{"compound": "hydroxylated (-111) surface of monoclinic HfO2 with terminal and bridging OH coverages of 2.3 and 2.3 nm⁻², respectively", "system": "full inhibitor layer of butanethiol (bound by BuSH + OH* → C4H9S* + H2O), 1.31 nm² cell, 3.8 molecules per nm²", "method": "r2SCAN+rVV10", "remark": "the full layer is unfavourable at 200 °C and 100 Pa", "average S-Hf bond length to the surface [Å]": 2.67, "mean qB of the largest adsorbed fragment of each molecule [e]": -0.60, "dipole moment change per cell with respect to the uninhibited surface (positive end outward = positive) [e Å]": 0.21}